Calculated properties

| crystal | system | functional | remark | result |
|---|---|---|---|---|
| rutile TiO₂ with 2 Gd_Ti and 1 V_O per 16-f.u. cell | lowest arrangement found, stress-free, space group P1, the ideal rutile cell's axes a ≤ b, single domain at 0 K and fixed strain | PBEsol | the same calculation in r2SCAN+rVV10 missed its lab check; the rutile cell is partly reconstructed; the rutile cell can't hold a distortion that may lower it; the field probably drives it into or near another form; the cell is polar, so this may be a frozen ferroelectric's response; undoped rutile TiO2 comes out much too soft | differential permittivity along c averaged over fields from −1 to +1 MV/cm 208; electric polarisation induced by a 1 MV/cm field in the less polarisable sense of the c axis 9.14 μC/cm2; energy storage density at 1 MV/cm in the stiffer direction along the c axis 4.40 J/cm³; field-induced polarization at 1 MV/cm along c (softer field polarity) 27.51 μC/cm2; c-axis energy storage density (ESD) at 1 MV/cm for the softer polarity 14.99 J/cm³ |
| A-type La₂O₃ | Si substitutional on La (SiLa), charge -1, atom: Si with 3 O at 1.72 to 1.82 Å, part of the defect | r2SCAN ΔSCF | such values missed their lab check; the frozen core may make Si's shifts 10 to 20% too large | Si 2p binding energy minus that of silicon substituting for lanthanum in charge state +1 -1.69 eV; initial-state Si 2p binding-energy shift with respect to the Si_La defect with charge +1 -1.09 eV; core-hole screening contribution to the Si 2p binding-energy shift with respect to substitutional Si_La with charge +1 -0.60 eV |
| tetragonal rutile SnO₂ | Sb substitutional on Sn next to a N substitutional on O (SbSn–NO), charge 0, atom: Sb with 1 N at 1.96 Å and 5 O at 2.03 Å, part of the defect | PBEsol ΔSCF on r2SCAN geometries | such values missed their lab check, which had only other elements | Sb 3d binding energy minus that of antimony substituting for tin in charge state +1 -0.79 eV |
| amorphous In-Ga-Zn oxide (In:Ga:Zn = 1:3:2) | O atom (bonded to 1 Ga and 2 Zn; 3.55 Å from the defect) at interstitial H (charge -1; as a hydroxyl; nearest metals Ga at 2.4 Å, Ga at 2.5 Å, Ga at 2.5 Å, Ga at 2.7 Å and In at 3.3 Å) | r2SCAN | not checked against measurements; a learned potential made the glass; it may ionize in a larger cell; metals trap two of the electrons, and in HSE06 such forms are almost never as stable as charge +1; without the cell's charged background, about 0.2 eV higher per unit of positive charge; with the core hole its sign may differ | initial-state O 1s core-level shift (CLS) from the mean O binding energy in the defect-free film 0.11 eV; ΔEB(O 1s, initial state) with respect to the same site in the defect-free cell 0.53 eV |